{"compound": "the reaction cyclo[CH2CHCHCHCH2CHCHCH]* → cyclo[CH2CHCHCHCHCHCHCH]* + H* on Si-terminated PtSi(011) (axes b < a < c)", "method": "harmonic transition-state theory on r2SCAN+rVV10//rev-vdW-DF2", "remark": "the same calculation in rev-vdW-DF2 missed its lab check on barriers", "log10 k_fwd (s⁻¹) at 200 °C": 5.2, "log10 k_fwd (s⁻¹) at 300 °C": 6.5, "log10 k_fwd (s⁻¹) at 400 °C": 7.4, "log10(k_rev/s⁻¹) at 300 °C, per site at unit coverages": 6.4}
{"compound": "cubic iridium", "space_group": "Fm-3m", "system": "coherent twin boundary with (111) as the twin plane, in-plane biaxial strain of +2% (positive = tensile)", "method": "DFT (r2SCAN)", "remark": "rough", "expansion normal to the fault plane [Å]": -0.01}
{"compound": "a-Si₃N₄ with an areal density of 4.3 per nm² for NH₂ and 4.3 per nm² for NH", "system": "reaction C5H9O2* + H2O → tBuCOOH + OH* at a full inhibitor layer of pivalic acid (bound by tBuCOOH + NH2* → C5H9O2* + NH3; 3.4 per nm²), 1.16 nm² surface unit cell, gas-phase pressure of 10 Pa", "method": "transition-state theory on r2SCAN+rVV10", "remark": "this method missed its lab check on layers' densities and losses; a higher saddle may lie on the way; its edge-sharing tetrahedra may be unusually reactive; one patch of a glass that a learned potential made; the slab has a lower form", "Ea(from adsorbed state, 250 °C) in the Arrhenius rate law [eV]": 0.92, "log10(ν / s⁻¹) of the reaction out of the adsorbed state at 250 °C": 11.3, "log10 of the rate constant from the adsorbed state in s⁻¹ at 250 °C": 2.4, "log10 of the back-reaction rate constant in s⁻¹ at 250 °C": -2.7, "log10 of the reactive sticking probability at 250 °C": -10.4}
{"compound": "the second intermediate in the aqueous cleavage of the Si-Si bond of Si(OH)-Si across the dimer of a nine-atom cage cut from Si(100) and capped with H (a cluster model of silicon) by HF", "system": "3 further explicit waters, etchant at 1 mol/L, associative path; at this point: with the bond broken and a new group on the center", "method": "B3LYP-D4/C-PCM", "distance between the central Si and the leaving Si [Å]": 4.027, "Si–F distance to the incoming group [Å]": 1.638, "angle between the newly formed bond and the leaving-group bond [deg]": 153}
{"compound": "amorphous In-Ga-Zn oxide (In:Ga:Zn = 3:1:2)", "system": "In atom (bonded to 5 O; to 6 O without the defect; 2.27 Å from the defect) at an O vacancy (charge +2; the missing O was bonded to 2 In and 2 Zn; nearest metals Zn at 1.9 Å, In at 2.2 Å, In at 2.3 Å, Zn at 2.5 Å and In at 3.6 Å)", "method": "LAK on r2SCAN geometries", "remark": "such values missed their lab check, which had only other elements; a learned potential made the glass", "¹¹⁵In quadrupole coupling C_Q (eQV_zz/h) [MHz]": 163}
{"compound": "amorphous MoO₃ surface bearing 4.1 OH groups per square nanometer, a model of the native oxide on Mo metal", "system": "reaction C4H9S* → C4H8 + SH* at a full inhibitor layer of butanethiol (bound by BuSH + OH* → C4H9S* + H2O; 4.1 per nm²), 1.46 nm² supercell", "method": "transition-state theory on rev-vdW-DF2//r2SCAN+rVV10", "remark": "r2SCAN+rVV10 missed its lab check on layers' densities and losses; may be too low, as electrons probably enter the slab's coarsely sampled conduction band; one patch of a glass that a learned potential made", "Arrhenius activation energy for product desorption into the gas phase at 250 °C [eV]": 0.48, "log10(k_des/s⁻¹) of the gaseous product at 250 °C": 11.6}
{"compound": "the gas-phase reaction Zn(guan)2 → Zn(guan) + guan", "system": "guan: N,N'-diisopropyl-2-dimethylamidoguanidinato", "method": "r2SCAN-D4//PBE0-D3(BJ)", "remark": "not checked against measurements", "bond dissociation enthalpy at 298 K [kJ mol⁻¹]": 353.6}
{"compound": "clean (2×2)-reconstructed InN(0001) with indium adatoms", "system": "reaction H2(g) → H* + H* (dissociative adsorption; H goes to the In adatom and H to the In rest atom) at an adatom and the nearest rest atom (bare In and bare In), 1.30 nm² surface cell", "method": "r2SCAN+rVV10", "ZPE(TS) − ZPE(adsorbed state) [eV]": -0.08, "zero-point vibrational contribution to the energy of the activated complex, relative to the separated reactants [eV]": -0.01, "ΔE_ZPE of adsorption, prior to reaction [eV]": 0.07}
{"compound": "a 5-layer stack of WS2 in AbA BcB AbA CaC AbA stacking", "system": "sites lettered from the bottom, anions in capitals", "method": "rev-vdW-DF2 with spin-orbit coupling", "remark": "not checked against measurements", "vacuum-aligned CBM at fractional position 0.53 along Γ→K (top-side vacuum reference) [eV]": -4.404, "fraction of the CBM probability density in layer 1 from the bottom [%]": 4, "fraction of the CBM probability density in layer 2 from the bottom [%]": 10, "fraction of the CBM probability density in layer 3 from the bottom [%]": 28, "fraction of the CBM probability density in layer 4 from the bottom [%]": 43, "fraction of the CBM probability density in layer 5 from the bottom [%]": 14}
{"compound": "the gas-phase dissociation SbCl3(PH3)⁺ (in loosely held pieces) → SbCl2(PH3)⁺ + Cl", "method": "ωB97M-V//ωB97X-D3(BJ)", "remark": "not checked against measurements; DFT may falsely share the charge between the ion's pieces", "energy change on dissociation at 0 K [eV]": 1.20}
{"compound": "gas-phase dissociative ionization e⁻ + Co(allyl)(CO)3 → Co(allyl)(CO)2⁺ + CO + 2 e⁻", "method": "ωB97M-V//ωB97X-D3(BJ)", "remark": "not checked against measurements; far from the other functionals; the double hybrid and the other functionals disagree", "thermochemical threshold at 0 K [eV]": 7.44}
{"compound": "amorphous oxide of In and Ga in the atomic ratio 1:2", "system": "O atom (bonded to 3 Ga; 2.79 Å from the defect) at an O vacancy (charge +2; the missing O was bonded to 4 Ga; nearest metals Ga at 2.1 Å, Ga at 2.1 Å, Ga at 2.1 Å, Ga at 2.2 Å and Ga at 3.3 Å)", "method": "HSE06 on r2SCAN geometries", "remark": "such values missed their lab check; a learned potential made the glass", "¹⁷O quadrupolar coupling constant C_Q [MHz]": 7.16}